According to r2SCAN, Mg₃Rh₂Au [#65] has a rhodium 4d density of states at the Fermi energy per eV per rhodium atom of 0.29 and a gold 5d density of states at the Fermi energy per eV per gold atom of 0.028.

According to r2SCAN+rVV10 shifted to the HSE06 gap, CsGdS2 [P63/mmc] has a refractive index n (λ → ∞) of 2.20, a high-frequency relative permittivity of 4.84, a refractive index at 589 nm of 2.31, a birefringence Δn at long wavelengths of 0.064, a birefringence (λ = 589 nm) of 0.083 and an Abbe's number of 14.